First-principles data

4H-SiC (P63mc), B on Si's site next to Sc on Si's site, 4H polytype, charge 0, C1 symmetry, local vibrational mode: the 2nd highest of 3, mostly of atoms other than the defect's B, in a phonon gap by DFT (r2SCAN) (remark: its lab check passed, but had no case like this) -> harmonic frequency 680 cm⁻¹, ω_harm (defect B: ¹¹B → ¹⁰B) 680 cm⁻¹
wurtzite gallium nitride, In–Si complex (In_Ga–Si_Ga), charge +1, C1 symmetry, local vibrational mode: the highest of 7, mainly a stretch of N-Si by DFT (r2SCAN) -> harmonic frequency 809 cm⁻¹, wavenumber ν̃ in the harmonic approximation (Si-30 replacing Si-28 on the defect's Si site) 804 cm⁻¹, harmonic vibrational frequency with one ¹⁴N atom 1.76 Å from the defect's Si replaced by ¹⁵N 792 cm⁻¹
low-cristobalite SiO₂(101) (single-silanol coverage: 4.9 nm⁻²), band of the Si-O stretch of OH bonded to Si (mixed with the bend of OH bonded to Si; motion of the slab's own bonds; 6 modes per cell) at the reacting site before the step Ru(chd)(CO)3 → Ru(chd)(CO)2* + CO (chd = 1,3-cyclohexadiene), 1.6 nm² surface cell by rev-vdW-DF2 (remark: such values missed their lab check in r2SCAN+rVV10) -> intensity-weighted harmonic frequency ΣI_iω_i/ΣI_i 893 cm⁻¹
β-Si₃N₄(0001) with 6.0 NH₂/nm² and 6.0 NH/nm², band of the antisymmetric N-H stretch of weakly hydrogen-bonded NH2 bonded to Si (2 modes per cell) at the reacting site after the step N-H* + SiPh(OMe)3 → N-SiPh(OMe)2* + MeOH, 1.5 nm² surface cell by DFT-PBEsol (remark: such values missed their lab check in r2SCAN+rVV10; the product may have lower forms) -> intensity-weighted harmonic frequency ΣI_iω_i/ΣI_i 3478 cm⁻¹
bare (0001) surface of α-Al₂O₃, gain peak (mostly the umbrella of CH3 bonded to Si; the lower in wavenumber of 2 such) in the infrared difference spectrum (after less before, reacting groups only, field normal to the surface, 20 cm-1 line width) of the step SiMe3Cl → SiMe3* + Cl*, 1.4 nm² surface cell by r2SCAN+rVV10 (remark: such values missed their lab check in r2SCAN+rVV10; other bonds also changed, which the equation doesn't show; the product may have lower forms) -> harmonic vibrational frequency 1265 cm⁻¹
clean h-La₂O₃(0001) surface, band of the antisymmetric deformation of CH3 bonded to N (mixed with the umbrella of CH3 bonded to N; 4 modes per cell) at the reacting site after the step SiMe3(NMe2) → SiMe3* + NMe2*, 1.2 nm² surface cell by DFT-PBEsol (remark: such values missed their lab check in r2SCAN+rVV10; the product may have lower forms) -> intensity-weighted harmonic frequency ΣI_iω_i/ΣI_i 1419 cm⁻¹
monoclinic hafnium oxide (P2₁/c, No. 14), Si–Zr complex (Si_Hf–Zr_Hf), charge -1, C1 symmetry, local vibrational mode: the highest of 2, mainly a stretch of O-Si by HSE06 at r2SCAN's lattice (remark: its lab check passed, but had no case like this) -> harmonic frequency 882 cm⁻¹
bare Rh(111), gain peak (mostly the C-O stretch of CO bonded to three Rh) in the infrared difference spectrum (after less before, reacting groups only, field normal to the surface, 20 cm-1 line width) of the step CoCp(CO)2 → Co(C5H5)(CO)* + CO*, 1.0 nm² cell by r2SCAN+rVV10 (remark: such values missed their lab check in r2SCAN+rVV10; the product may have lower forms) -> harmonic vibrational frequency 1744 cm⁻¹
B3 aluminum arsenide, C–O complex (C_As–O_As), charge 0, Cs symmetry, local vibrational mode: the 11th highest of 12 found about its light atoms, in a phonon gap by DFT (r2SCAN) (remark: its lab check passed, but had no case like this; further local modes may be missing) -> harmonic frequency 242 cm⁻¹, harmonic LVM frequency with the defect's ¹⁶O replaced by ¹⁸O 241 cm⁻¹
a-InGaZnO₄ surface at a coverage of 6.9 OH/nm², band of the Si-H stretch of SiH3 bonded to O (the highest in wavenumber of 3 such; one mode per cell) at the reacting site before the step O-H* + O-SiH3* → (O)2SiH2* + H2 (earlier: SiH3(NiPr2) binds at O-H and loses NiPr2 as HNiPr2), 1.2 nm² surface cell by rev-vdW-DF2 (remark: such values missed their lab check in r2SCAN+rVV10; one small patch, and a learned potential made the glass) -> harmonic vibrational frequency 2162 cm⁻¹
diamond-cubic germanium (Fd-3m, No. 227), P–O complex (P_Ge–Oᵢ), at the measured lattice, charge +1, Cs symmetry, local vibrational mode: the 3rd highest of 4 by DFT (r2SCAN) -> harmonic frequency 379 cm⁻¹, harmonic mode frequency ω (64-site supercell, Brillouin zone sampled at one point) 379 cm⁻¹
cubic gallium phosphide, N–Si complex (N_P–Si_Ga), charge -1, Cs symmetry, local vibrational mode: the 4th highest of 8, in a phonon gap by DFT (r2SCAN) (remark: its lab check passed, but had no case like this) -> harmonic frequency 317 cm⁻¹, wavenumber ν̃ in the harmonic approximation (Si-30 replacing Si-28 on the defect's Si site) 315 cm⁻¹